Computed values

compound & case & theory & remark & CBM depth below vacuum [eV] \\
\hline
CaZnCl4 & sheet & PBE & - & 3.85 \\
GeBi2Te4 & sheet, +1% biaxial strain in its plane & PBE & doubtful & 4.44 \\